Calculated properties

Al (Fm3̄m), osmium on an aluminum site at a coherent twin boundary (CTB) on (111); RPBE on rescaled r²SCAN geometries (VASP) (remark: not checked against measurements; the reference site may not be converged); segregation energy (on the site nearest the fault plane, negative if bound): 0.004 eV; segregation energy (on the lowest site near the fault, negative if bound): -0.016 eV
ZnO (P6₃mc), I solute atom at an O lattice site near the I1 SF on (0001), charge +1; PBEsol on r²SCAN geometries (remark: not checked against measurements); segregation energy (on the site nearest the fault plane, negative if bound, from the side of the polar fault on which the guest's energy is lower): 0.005 eV; segregation energy (on the lowest site near the fault, negative if bound, from the side of the polar fault on which the guest's energy is lower): -0.046 eV
substitutional Hf at the Si site 0.6 Å below the Co/Si-terminated CoSi(100) surface; rev-vdW-DF2 (remark: this method missed its lab check on pure metals); segregation energy (from the like site 4.4 Å deep, negative if this site is favored): -0.78 eV
InAs (F4̄3m), germanium on an indium site at an antiphase domain boundary lying on (110), after sliding sideways from the ideal structure, charge +1; PBEsol on r²SCAN geometries (remark: not checked against measurements; the reference site may not be converged); segregation energy (on the site nearest the fault plane, negative if bound): -0.317 eV
AlN (P6₃mc), yttrium on an aluminum site at an I2-type (0001) stacking fault, charge 0; r2SCAN (remark: not checked against measurements); segregation energy (on the site nearest the fault plane, negative if bound): 0.066 eV; segregation energy (on the lowest site near the fault, negative if bound): -0.053 eV; change in the fault energy per 1% of sites (estimated for a dilute random solution): 9.8 mJ/m²
Rh (Fm3̄m), Rh-site Zr at the energy barrier top for 1/6[112̄] shear on (111); r2SCAN (remark: not checked against measurements); segregation energy (on the site nearest the fault plane, negative if bound): -0.142 eV; segregation energy (on the lowest site near the fault, negative if bound): -0.157 eV; change in the fault energy per 1% of sites (estimated for a dilute random solution): -14.0 mJ/m²
Ge (Fd3̄m), P substituting for Ge at an intrinsic stacking fault (ISF) on (111), charge +1; r²SCAN (VASP) (remark: not checked against measurements); segregation energy (on the site nearest the fault plane, negative if bound): -0.024 eV
InN (P6₃mc), Al solute atom at an In lattice site near the I1 SF on (0001), charge 0; HSE06 on r²SCAN geometries (remark: not checked against measurements); segregation energy (on the site nearest the fault plane, negative if bound): 0.023 eV; segregation energy (on the lowest site near the fault, negative if bound): 0.001 eV
SiC (P6₃mc), substitutional B on the C site at the (4,2) single Shockley stacking fault on the (0001) plane, 6H polytype, Zhdanov numbers counted towards the Si face, charge -1; PBEsol on r²SCAN geometries (remark: not checked against measurements); segregation energy (on the site nearest the fault plane, negative if bound, from the side of the polar fault on which the guest's energy is lower): -0.039 eV
Cu (Fm-3m), Ca on Cu's site at the top of the slip by 1/6[11-2] on (111); r2SCAN (remark: not checked against measurements); segregation energy (on the site nearest the fault plane, negative if bound): -0.202 eV; change in the fault energy per 1% of sites (estimated for a dilute random solution): -11.0 mJ/m²
Ru (P6₃/mmc), Se solute atom at an Ru lattice site near the I1 SF on (0001); r2SCAN (remark: not checked against measurements; the reference site may not be converged); segregation energy (on the site nearest the fault plane, negative if bound): -0.501 eV
Si (Fd3̄m), C substituting for Si at an intrinsic stacking fault (ISF) on (111), charge 0; HSE06 on r²SCAN geometries (remark: not checked against measurements); segregation energy (on the site nearest the fault plane, negative if bound): 0.044 eV; segregation energy (on the lowest site near the fault, negative if bound): 0.000 eV
BN (F4̄3m), Y substituting for B at an intrinsic stacking fault (ISF) on (111), charge 0; HSE06 on r²SCAN geometries (remark: not checked against measurements); segregation energy (on the site nearest the fault plane, negative if bound): -0.978 eV
GaAs (F4̄3m), Zn substituting for Ga at an intrinsic stacking fault (ISF) on (111), charge -1; r2SCAN (remark: not checked against measurements); segregation energy (on the site nearest the fault plane, negative if bound, from the side of the polar fault on which the guest's energy is lower): 0.013 eV; segregation energy (on the lowest site near the fault, negative if bound, from the side of the polar fault on which the guest's energy is lower): 0.003 eV
Ag (Fm3̄m), Ag-site As at the energy barrier top for 1/6[112̄] shear on (111); r2SCAN (remark: not checked against measurements); segregation energy (on the site nearest the fault plane, negative if bound): -0.058 eV; change in the fault energy per 1% of sites (estimated for a dilute random solution): -2.2 mJ/m²
N-substituted PtSi(011) (Si-terminated, one Si → N, site depth 1.9 Å), axes b < a < c, N relaxes off the site; rev-vdW-DF2 (remark: this method missed its lab check on pure metals; metastable, as a structure with a displaced host atom lies lower; reference state: a whole plane shifted sideways, so it may depend on the slab's size); segregation energy (from the like site 5.1 Å deep, negative if this site is favored): 0.02 eV
Br substituting for one Zr atom at a depth of 4.3 Å in Si-terminated ZrSi₂(021), axes c < a < b, Br relaxes off the site; RPBE on rescaled rev-vdW-DF2 geometries (remark: the same calculation in rev-vdW-DF2 missed its lab check on pure metals; metastable, as a structure with a displaced host atom lies lower; reference state: a host atom moved far off its site); segregation energy (from the like site 4.6 Å deep, negative if this site is favored): 0.74 eV
Ru in place of one Sc atom 2.6 Å below the Sc-terminated ScSi(010) surface, axes c < a < b; BEEF-vdW on rescaled rev-vdW-DF2 geometries (remark: the same calculation in rev-vdW-DF2 missed its lab check on pure metals; reference state: run without spin, though it may be magnetic); segregation energy (from the like site 4.8 Å deep, negative if this site is favored): 0.24 eV
AlNi (Pm3̄m), hafnium on a nickel site at an antiphase domain boundary lying on (112), with a shift of 1/2[11-1]; PBEsol on r²SCAN geometries (remark: not checked against measurements; the reference site may not be converged; may be too low, as whole planes slid); segregation energy (on the site nearest the fault plane, negative if bound): -1.527 eV
Mo (Im3̄m), tantalum on a molybdenum site at a coherent twin boundary (CTB) on (112); r2SCAN (remark: not checked against measurements); segregation energy (on the site nearest the fault plane, negative if bound): 0.018 eV
substitutional Ru at the Al site 2.1 Å below the Al/Co-terminated CoAl(110) surface; RPBE on rescaled rev-vdW-DF2 geometries (remark: the same calculation in rev-vdW-DF2 missed its lab check on pure metals; magnetic, but relaxed without spin; reference state: magnetic, but relaxed without spin); segregation energy (from the like site 4.1 Å deep, negative if this site is favored): -0.41 eV
AlRu (Pm3̄m), copper on an aluminum site at an antiphase domain boundary lying on (112), with a shift of 1/2[11-1], after sliding sideways from the ideal structure; r2SCAN (remark: not checked against measurements); segregation energy (on the site nearest the fault plane, negative if bound): -0.808 eV
Nb (Im3̄m), Nb-site Mg at the energy barrier top for 1/2[11̄1] shear on (110); PBEsol on r²SCAN geometries (remark: not checked against measurements); segregation energy (on the site nearest the fault plane, negative if bound): -0.092 eV
GaN (P6₃mc), sulfur replacing nitrogen at the prismatic stacking fault on the (112̄0) plane, with a shift of 1/2[1-101], charge +1; r2SCAN (remark: not checked against measurements); segregation energy (on the site nearest the fault plane, negative if bound): -0.327 eV
TiSi₂ (Fddd), Pd substituting for Ti at the (001) stacking fault, with a shift of 1/4[110], axes b < a < c; RPBE on r²SCAN geometries (remark: not checked against measurements); segregation energy (on the site nearest the fault plane, negative if bound): -0.207 eV